Calculated properties

PBEsol ΔSCF on r2SCAN+rVV10 geometries predicts that a C atom (in CH3; bonded to 3 H, and to 2 Cu of the surface) of the adsorbed product of the step AlMe3 → AlMe2* + Me* on bare Cu(110) (coverage 0.93 per nm²) (remark: not checked against measurements; the product may have lower forms) has a core-level C 1s binding-energy shift (relative to C bonded to 3 H and Al in gaseous AlMe3, after adding the adsorbate-free surface's work function) of -1.40 eV.
r2SCAN ΔSCF on r2SCAN+rVV10 geometries gives a C atom (in a molecule with no bond to the surface; bonded to 3 H and C; one of 3 alike) of intact adsorbed tBuOH on amorphous SiO2 with 4.1 OH per nm² (coverage 0.69 per nm²) (remark: not checked against measurements; one small patch, and a learned potential made the glass; the surface is metastable, as it has a lower form) a core-level C 1s binding-energy shift (relative to C bonded to 3 H and C in gaseous tBuOH) of -0.06 eV, an initial-state part of the C 1s shift (relative to C bonded to 3 H and C in gaseous tBuOH) of 0.52 eV and a final-state (screening) part of the C 1s shift (relative to C bonded to 3 H and C in gaseous tBuOH) of -0.58 eV.
PBEsol ΔSCF on r2SCAN+rVV10 geometries gives a C atom (in C4H10AlO; bonded to H, O and 2 C) of the adsorbed product of the step O-H* + AlMe2(OiPr) → O-AlMe(OiPr)* + CH4 on hydroxylated hexagonal La2O3(0001), with 10.0 OH per nm² (coverage 0.83 per nm²) (remark: not checked against measurements; one of several forms of this termination; the surface is metastable, as it has a lower form; the product may have lower forms; a little less sure, as it converged slowly) a core-level C 1s binding-energy shift (relative to C bonded to H, O and 2 C in gaseous AlMe2(OiPr)) of -1.58 eV.
r2SCAN ΔSCF on r2SCAN+rVV10 geometries gives a C atom (bonded to 2 H and 2 C; one of 2 alike) of intact adsorbed BuOH on clean TiN(100) slab (at a coverage of 0.86/nm²) (remark: not checked against measurements; the hole is probably overscreened in this small cell) a core-level C 1s binding-energy shift (relative to C bonded to 2 H and 2 C in gaseous BuOH, a mean over 2 such atoms, after adding the adsorbate-free surface's work function) of -1.20 eV and a final-state (screening) part of the C 1s shift (relative to C bonded to 2 H and 2 C in gaseous BuOH, a mean over 2 such atoms, after adding the adsorbate-free surface's work function) of -1.81 eV.
HSE06 ΔSCF on r2SCAN+rVV10 geometries predicts that a C atom (bonded to 2 H, C and S) of intact adsorbed EtSH on clean Si0.5Ge0.5(100)-p(2×2) with buckled dimers (at a coverage of 0.82/nm²) (remark: not checked against measurements; one random arrangement of the alloy; less sure, as electrons probably drifted into a level that the hole pulls down) has a core-level C 1s binding-energy shift (relative to C bonded to 2 H, C and S in gaseous EtSH) of -0.83 eV.
HSE06 ΔSCF on r2SCAN geometries gives the F interstitial adjacent to Be at the Si position in 4H-silicon carbide (4H polytype, charge -1, on the Si site with 4 C at 1.89 to 1.90 Å, atom: C with 1 F at 1.46 Å and 3 Si at 1.86 to 1.88 Å, 1.5 Å from the defect) (remark: such values missed their lab check) a core-level C 1s binding-energy shift (relative to the same site in the perfect crystal) of 1.73 eV and a core-level C 1s binding-energy shift (relative to the mean over C's sites in the perfect crystal) of 1.70 eV.
PBEsol ΔSCF on r2SCAN+rVV10 geometries predicts that a C atom (bonded to N and 2 C, and to Co of the surface) of intact adsorbed benzotriazole on clean Co(0001) (at a coverage of 1.19/nm²) (remark: not checked against measurements) has a core-level C 1s binding-energy shift (relative to C bonded to N and 2 C in gaseous benzotriazole, 1.38, 1.40 and 1.41 Å from its heavy neighbours, after adding the adsorbate-free surface's work function) of -0.68 eV.
HSE06 ΔSCF on r2SCAN+rVV10 geometries predicts that a C atom (in C2H3O2; bonded to 3 H and C) of reacted acetic acid (split into C2H3O2 (on In) and H (on O)) on hydroxylated (111) surface of bixbyite-type In2O3 with a bridging OH coverage of 3.4 nm⁻² (at a coverage of 0.56/nm²) (remark: not checked against measurements; other products may be lower) has a core-level C 1s binding-energy shift (relative to C bonded to 3 H and C in gaseous AcOH) of -1.56 eV.